| crystal | space group | theory | DOS at EF [per eV per atom] |
|---|---|---|---|
| SrY₅Te₆ | C2/m | r²SCAN+rVV10 | 0.47 |
| K₂Sc₂Sb₂S | I4/mmm | r²SCAN+rVV10 | 0.18 |
| SrRu₃O₁₂ | R3c | r2SCAN meta-GGA | 0.62 |
| V4C3As | P63/mmc | r2SCAN meta-GGA | 0.58 |
| TlAmS₂ | R3̄m | r²SCAN+rVV10 | 0.45 |
| La4C5 | Pbam | r2SCAN meta-GGA | 0.46 |
| NiPd₄Cu₅ | P4/mmm | r2SCAN meta-GGA | 0.55 |
| Ba₅In₅Si | P6̄m2 | r2SCAN meta-GGA | 0.38 |
| V₂Rh₃Ir₃ | Pmmm | r2SCAN meta-GGA | 0.45 |
| Pd2Ge | I4/mmm | r2SCAN meta-GGA | 0.29 |
| MnAu₄Bi | P4/mmm | r2SCAN meta-GGA | 0.31 |
| ZrTiCr₂Fe₂ | Cm | r2SCAN meta-GGA | 0.59 |